{"formula": "LaMnSi3", "sg": "#42", "xc": "DFT (PBEsol)", "remark": "doubtful: it relaxed to a cell whose proportions differ from the given one's by over 8%", "electronic DOS in a window of about ±0.4 eV centered on the Fermi energy [states/eV per atom]": 0.682}
{"formula": "NbNiSi", "sg": "#189", "xc": "optB86b-vdW", "formation energy [eV/atom]": -0.65}
{"formula": "Ti2Se3", "sg": "#167", "xc": "DFT (PBEsol)", "bulk modulus [GPa]": 89}
{"formula": "Cd5S3SeTe", "sg": "#44", "xc": "DFT (PBEsol)", "Hill-averaged shear modulus GH [GPa]": 15.91, "modulus of elasticity (Hill average) [GPa]": 43.51, "ν (Hill average)": 0.367, "polycrystalline longitudinal sound velocity [km/s]": 3.781, "transverse wave speed cT in a polycrystalline solid [km/s]": 1.733}
{"formula": "Zr2TiPdSi4", "sg": "Pm", "xc": "DFT (PBEsol)", "electronic DOS in a window of about ±0.2 eV centered on the Fermi energy [states/eV per atom]": 0.560, "Hill-averaged shear modulus GH [GPa]": 43.84, "modulus of elasticity (Hill average) [GPa]": 119.8, "ν (Hill average)": 0.366, "polycrystalline longitudinal sound velocity [km/s]": 5.934, "transverse wave speed cT in a polycrystalline solid [km/s]": 2.729}
{"formula": "YN (yttrium nitride)", "sg": "#194", "case": "sheared by +1.5% between the [1-100] and [11-20] axes", "xc": "r2SCAN meta-GGA", "mean nearest-neighbour distance [angstrom]": 2.317, "min. N–1NN distance [angstrom]": 2.317, "maximum distance from N to its first-shell neighbors [angstrom]": 2.452}
{"formula": "TlIn3H4S4", "sg": "#1", "xc": "MACE-MPA-0+D3(BJ) (machine-learned potential)", "softest optical mode frequency at q = 0 (negative if unstable) [1/cm]": 39.98}
{"formula": "Mg5PdIn", "sg": "P4/mmm", "xc": "BLYP", "V/N [Å^3/atom]": 22.4}
{"formula": "CrMo2Si", "sg": "#40", "xc": "MACE-MPA-0 (machine-learned potential)", "Hill-averaged shear modulus GH [GPa]": 114.4, "modulus of elasticity (Hill average) [GPa]": 296.7, "highest zone-center phonon frequency of the computed cell [1/cm]": 307.0, "energy relative to the composition-weighted average of Mo3Si and Cr3Si in their Pm-3n forms [meV/atom]": 53.21, "ν (Hill average)": 0.297, "polycrystalline longitudinal sound velocity [km/s]": 7.000}
{"formula": "ZnHgTi2O6", "sg": "#146", "case": "ε_[0001] = +1.2%, uniaxial", "xc": "r2SCAN meta-GGA", "softest optical mode frequency at q = 0 (negative if unstable) [1/cm]": 85.44, "average ε∞": 5.816, "zero-frequency electronic refractive index (directional average)": 2.412, "birefringence n∥ − n⊥ relative to the optic axis": -0.177}
{"formula": "Ga5PAsSb3", "sg": "R3m", "xc": "DFT (PBEsol)", "remark": "without LO-TO splitting", "highest phonon wavenumber at q = 0 (without LO–TO splitting) [1/cm]": 338}
{"formula": "PdSn2", "sg": "#225", "case": "[001] axis strained by +3%, remaining dimensions unchanged", "xc": "revTPSS", "electronic DOS in a window of about ±0.2 eV centered on the Fermi energy [states/eV per atom]": 0.406, "mean carrier speed at the Fermi energy [10⁵ m/s]": 9.421, "strain energy [meV/atom]": 4.978, "σ_uniaxial (tensile > 0) [GPa]": 3.246}